{"compound": "bare amorphous InGaZnO4", "system": "O atom (bonded to C, and to Zn of the surface) of intact adsorbed HCOOH, coverage 0.86 per nm²", "method": "PBEsol ΔSCF on r2SCAN+rVV10 geometries", "remark": "its lab check passed, but had no case like this; one small patch, and a learned potential made the glass; at best metastable, as a reacted form is lower; less sure, as electrons probably drifted into a level that the hole pulls down", "core-level O 1s binding energy (from the vacuum level of the adsorbate-free surface, calibrated to one measured line) [eV]": 538.89, "core-level O 1s binding-energy shift (relative to the substrate's own line) [eV]": 2.81}
{"compound": "bare (0001) face of ruthenium", "system": "reaction AcOH → OAc* + H* (by O-H scission; AcOH = acetic acid), 1.01 nm² cell, gas at 10 Pa", "method": "transition-state theory on r2SCAN+rVV10", "remark": "this method missed its lab check on sticking probabilities; with estimated vibrations", "Arrhenius activation energy of the reaction from the adsorbed state (250 °C) [eV]": 0.24, "log10 of the prefactor of the reaction from the adsorbed state in s⁻¹ (250 °C)": 12.8, "log10 of the rate constant of the reaction from the adsorbed state in s⁻¹ (250 °C)": 10.6, "log10 of the reverse rate constant in s⁻¹ (250 °C)": 0.3, "log10 of the reaction probability per collision (250 °C)": 0.0}
{"compound": "methyl-terminated amorphous SiO2 with residual OH (2.8 Si-CH3 and 1.4 OH per nm²), a model of SiOCH", "system": "reaction C4H12NOSi* + H* → C4H13NOSi at a full inhibitor layer of bis(dimethylamino)dimethylsilane (bound by SiMe2(NMe2)2 + H* → SiC4H12N* + C2H7N; 0.7 per nm²), 1.45 nm² cell", "method": "rev-vdW-DF2//r2SCAN+rVV10", "remark": "r2SCAN+rVV10 missed its lab check on layers' densities and losses; from a constrained structure, not a true saddle; one patch of a glass that a learned potential made; the products lie above the transition state; the saddle may be that of another motion; the slab may have a lower form", "activation barrier [eV]": 5.35}
{"compound": "the reaction MoF2* → MoF* + F* on Mo(110) precovered with 6.2 I per nm²", "system": "1.12 nm² cell", "method": "rev-vdW-DF2", "remark": "the saddle has no imaginary mode on a rigid slab", "Mo-F distance in the transition state (breaking bond) [Å]": 2.93, "net Bader charge on the adsorbate in the transition state [e]": -0.64, "zero-point correction to the forward barrier [eV]": -0.02}
{"compound": "CCN adsorbed on Si-terminated C54-TiSi2(111)", "method": "rev-vdW-DF2", "remark": "the surface itself rearranges", "net Bader charge on the adsorbate [e]": -3.57, "work function change on adsorption (one adsorbate per 1.36 nm²) [eV]": 0.07, "highest harmonic wavenumber of the adsorbate [cm-1]": 1116}
{"compound": "amorphous HfO2 with 6.7 OH/nm²", "system": "bis(ethylcyclopentadienyl)ruthenium adsorbed on a full inhibitor layer of ethanol (bound by EtOH + OH* → C2H5O* + H2O; 5.9 per nm²), 1.19 nm² cell", "method": "transition-state theory on rev-vdW-DF2//r2SCAN+rVV10", "remark": "not checked against measurements; one patch of a glass that a learned potential made; with estimated vibrations", "Arrhenius activation energy of molecular desorption (250 °C) [eV]": 0.60, "log10 of the rate constant of molecular desorption in s⁻¹ (150 °C)": 11.1, "log10 of the rate constant of molecular desorption in s⁻¹ (250 °C)": 12.5}
{"compound": "α-Al2O3", "space_group": "R-3c", "system": "N on O's site next to interstitial H, charge +1, spin 1/2, about C1 symmetry, nucleus: Al with 5 O at 1.83 to 1.94 Å, 1 N at 1.93 Å and 1 H at 2.06 Å, 1.93 Å from the atom with the most spin", "method": "DD-PBE0 on HSE06 geometries", "remark": "the isotropic part lacks core polarization", "isotropic ²⁷Al hyperfine coupling a [MHz]": -17.9, "axial ²⁷Al hyperfine coupling b (A∥ = a + 2b) [MHz]": 1.94}
{"compound": "C on O's site in free-standing monolayer BiOCl", "method": "rev-vdW-DF2", "remark": "one charge is never the lowest in HSE06 (negative U); such values missed their lab check", "transition level above valence band (0/-1) [eV]": 1.49, "transition level below conduction band (0/-1) [eV]": 1.26, "transition level relative to the vacuum level (0/-1) [eV]": -6.17, "transition level above valence band (-1/-2) [eV]": 1.36, "transition level below conduction band (-1/-2) [eV]": 1.40, "transition level relative to the vacuum level (-1/-2) [eV]": -6.30}
{"compound": "β-Si3N4", "system": "Pt interstitial (Pt_i), charge -1, spin 1/2, about C3h symmetry, nucleus: N with 3 Si at 1.72 to 1.76 Å, 2.93 Å from the atom with the most spin, mean of 6 alike", "method": "HSE06 hybrid DFT", "remark": "this charge is never the stable one", "principal ¹⁴N hyperfine value (smallest in size) [MHz]": 4.70, "principal ¹⁴N hyperfine value (middle in size) [MHz]": 4.74, "principal ¹⁴N hyperfine value (largest in size) [MHz]": 9.27, "core-polarization part of the isotropic ¹⁴N hyperfine coupling [MHz]": -1.33}
{"compound": "H-passivated Si(001)-(2×1) with nonrebonded SB step edges", "system": "reaction Ge2H6(g) + H* → GeH3* + GeH4(g) (exchange with a surface group; the molecule's Ge atom gives one of its own H atoms to the leaving group, and takes the surface's) at a surface Si atom at a step's edge, 4.73 nm² cell", "method": "transition-state theory on rev-vdW-DF2//r2SCAN+rVV10", "remark": "not checked against measurements", "log10 of the rate of crossing the barrier in s⁻¹ (from the gas at 1 Torr, per free site, 400 °C)": -5.1, "log10 of the rate of crossing the barrier in s⁻¹ (from the gas at 1 Torr, per free site, 600 °C)": -3.2, "log10 of the rate of crossing the barrier in s⁻¹ (from the gas at 1 Torr, per free site, 800 °C)": -1.9, "log10 of the rate of crossing the barrier in s⁻¹ (from the gas at 1 Torr, per free site, 1000 °C)": -1.0, "log10 of the rate constant of crossing the barrier in s⁻¹ (from the adsorbed state, 400 °C)": 3.4, "log10 of the rate constant of crossing the barrier in s⁻¹ (from the adsorbed state, 600 °C)": 5.6}
{"compound": "asymmetric 35.4° grain boundary (1 -4 1)/(-11 -4 5) (Σ27) in fluorite CoSi2", "method": "RPBE", "remark": "not checked against measurements; may depend on the cell's size", "grain boundary energy [J/m²]": 1.17}